Computed values

Compound; Symmetry; System; Method; Electron affinity [eV]
KNa₂P (100) surface; Pmmn; 9.8 Å thick film; GGA-PBEsol; 2.86
ordered MgSe₀.₈Te₀.₂ (100) surface; I4̄m2; 6.4 Å thick film; HSE; 3.03
ordered Ga₀.₅Al₀.₅Sb (110) surface; Pca2₁; 10.6 Å thick film; TPSS; 4.07
ordered Hg₀.₆Zn₀.₄Se₀.₄Te₀.₆ (010) surface; Cm; 4.3 Å thick film; PBEsol+D3(BJ); 3.47